Computed values

Q: What does r2SCAN+rVV10 give for initially pristine α-MoO₃(010) after substitution of 2 Cl for each of 3.1 O atoms per nm² (in-plane supercell area: 1.29 nm2) (remark: a rebuilt layer, which a real surface needn't reach; from a provisional projection; the slab may be too thin)?
A: The mean Cl-Mo ICOHP (added Cl bonded to 1 Mo) is -4.79 eV and the mean Cl-Mo bond order ICOBI (added Cl bonded to 1 Mo) is 0.90.